DFT results

tantalum molybdenum selenide TaMoSe4 [Cm, No. 8], neutral Mo-site vacancy (V(Mo)), relative to the pure elements, supercell of 36 atoms by DFT (LDA) (remark: doubtful: it includes the strain energy of another functional's geometry) => formation energy 4.12 eV
ordered MoS1.5Se0.5 [P-6m2, No. 187], neutral antisite Mo on the Se sublattice (Mo(Se)), relative to the pure elements, supercell of 36 atoms by rev-vdW-DF2 => formation energy 4.52 eV
LiF [Fm-3m], neutral F vacancy, 54-atom cell, Li-rich by DFT (LDA) (remark: doubtful: it includes the strain energy of another functional's geometry) => formation energy 1.15 eV
Cd2HgS2Se [P3m1, No. 156], neutral Cd-site vacancy (V(Cd)) (next to 1 S and 3 Se), relative to the pure elements, supercell of 24 atoms by DFT-PBEsol (remark: doubtful: it includes the strain energy of another functional's geometry) => formation energy 3.52 eV
ordered Mg0.375Zn0.625S0.5Se0.5 [Pm, No. 6], neutral interstitial O (O(i)), relative to the pure elements, supercell of 32 atoms by DFT-PBEsol => formation energy -0.87 eV
cubic Laves phase Pt2Sr, neutral interstitial O (O(i)), Pt-rich case, periodic cell with 24 atoms by MACE-MPA-0 (machine-learned potential) => formation energy -0.84 eV
ordered Sc0.75Al0.25N [C2/m, No. 12], neutral Sc-site vacancy (V(Sc)) (site 1 of 2), relative to the pure elements, supercell of 32 atoms by DFT-r2SCAN => formation energy 9.61 eV
ordered Sc0.5In0.5N [P4/mmm, No. 123], neutral N-site vacancy (V(N)) (next to 4 In and 2 Sc), relative to the pure elements, supercell of 32 atoms by DFT-PBE => formation energy 1.48 eV
ordered CuIn0.5Al0.5O2 [P-3m1, No. 164], neutral antisite In on the Al sublattice (In(Al)), relative to the pure elements, supercell of 32 atoms by PET-OMat-S (machine-learned potential) => formation energy 3.25 eV
InGaSc2N4 [P3m1], neutral Sc interstitial, 32-atom cell, from the pure elements by MACE-MPA-0 (machine-learned potential) => formation energy 1.21 eV
MoNbS2Se2 [P3m1, No. 156], neutral S-site vacancy (V(S)) (next to 3 Mo), relative to the pure elements, supercell of 24 atoms by r2SCAN+D3(BJ)-ATM => formation energy 3.64 eV
tantalum niobium nitride TaNbN [P4/nmm, No. 129], neutral Ta-site vacancy (V(Ta)), relative to the pure elements, supercell of 24 atoms by DFT-PBE => formation energy 2.00 eV
CdInAlO4 [R3m], neutral In vacancy, 28-atom cell, from the pure elements by DFT-PBE => formation energy 8.01 eV
rutile-type iridium oxide, neutral interstitial B (B(i)), Ir-rich case, periodic cell with 24 atoms by PET-OMAD-S (machine-learned potential) => formation energy 0.10 eV
ordered InP0.5As0.25Sb0.25 [R3m, No. 160], neutral antisite Sb on the In sublattice (Sb(In)) (next to 1 P and 3 Sb), relative to the pure elements, supercell of 32 atoms by PET-OMat-S (machine-learned potential) => formation energy 1.01 eV
yttrium gallium aluminum nitride Y3GaAlN5 [Cm, No. 8], neutral Y-site vacancy (V(Y)) (site 3 of 3), relative to the pure elements, supercell of 30 atoms by PW91 (remark: doubtful: it includes the strain energy of another functional's geometry) => formation energy 7.45 eV
ordered W0.25Mo0.75S2 [Pmm2, No. 25], neutral S-site vacancy (V(S)) (site 2 of 4), relative to the pure elements, supercell of 24 atoms by PBE+D3(BJ) => formation energy 3.32 eV
ordered Ge1.5Si1.5N4 [R3, No. 146], neutral N-site vacancy (V(N)) (next to 1 Ge and 2 Si), relative to the pure elements, supercell of 28 atoms by DFT-r2SCAN (remark: doubtful) => formation energy 4.49 eV
LiMg7 [P-6m2], neutral Mg vacancy (site 2 of 3), under +0.5% of biaxial strain in the (0001) plane, 48-atom cell, Li-rich by PET-OMat-S (machine-learned potential) => formation energy 0.79 eV
lutetium nickel phosphide LuNiP [F-43m, No. 216], neutral interstitial Cu (Cu(i)), relative to the pure elements, supercell of 24 atoms by WC (remark: doubtful: it includes the strain energy of another functional's geometry) => formation energy 1.93 eV
TiMo6 [P-1], neutral Mo vacancy (next to 8 Mo), 28-atom cell, Ti-rich by DFT-r2SCAN => formation energy 3.51 eV
tantalum tin selenide TaSnSe4 [P-3m1, No. 164], neutral antisite Se on the Sn sublattice (Se(Sn)), relative to the pure elements, supercell of 24 atoms by PBE+D3(BJ) => formation energy 1.37 eV
Bi5SbSeTe5 [P3m1, No. 156], neutral Bi-site vacancy (V(Bi)) (site 1 of 5), relative to the pure elements, supercell of 36 atoms by PBE+D3(BJ) => formation energy 1.73 eV
ordered MoS0.25Se1.75 [P3m1, No. 156], neutral antisite Se on the Mo sublattice (Se(Mo)) (site 1 of 4), relative to the pure elements, supercell of 36 atoms by rev-vdW-DF2 => formation energy 4.94 eV
manganese nickel titanium oxide MnNiTi2O6 [R3, No. 146], neutral antisite Ti on the Mn sublattice (Ti(Mn)), relative to the pure elements, supercell of 40 atoms by DFT-PBE (remark: doubtful) => formation energy -2.79 eV
rock-salt sodium chloride, neutral Na-site vacancy (V(Na)), Na-rich case, periodic cell with 32 atoms by DFT-PBE => formation energy 4.91 eV
ordered ZnSn0.5Ge0.5O3 [R3, No. 146], neutral Sn-site vacancy (V(Sn)), relative to the pure elements, supercell of 40 atoms by DFT-PBEsol => formation energy 9.33 eV
ordered Hf0.5Zr0.5O2 [P-4m2, No. 115], neutral O-site vacancy (V(O)) (next to 2 Zr), relative to the pure elements, supercell of 24 atoms by MACE-MPA-0+D3(BJ) (machine-learned potential) => formation energy 5.83 eV
ordered Hf0.2Ti0.8Se2 [P-3m1, No. 164], neutral Se-site vacancy (V(Se)) (site 2 of 5), relative to the pure elements, supercell of 45 atoms by PET-OMAD-S (machine-learned potential) (remark: doubtful: it includes the strain energy of another functional's geometry) => formation energy 2.02 eV
InGa3Se2S2 [P3m1], neutral Li interstitial, 32-atom cell, from the pure elements by DFT (LDA) (remark: doubtful: it includes the strain energy of another functional's geometry) => formation energy -0.83 eV
ordered In0.25Ga0.75Se0.75S0.25 [P3m1, No. 156], neutral native Ga interstitial (Ga(i)), relative to the pure elements, supercell of 32 atoms by PBEsol+D3 (remark: doubtful: it includes the strain energy of another functional's geometry) => formation energy 1.24 eV
MoS3SeV [P3m1, No. 156], neutral Se-site vacancy (v(Se)), relative to the pure elements, supercell of 24 atoms by PBE+D3(BJ) => formation energy 2.77 eV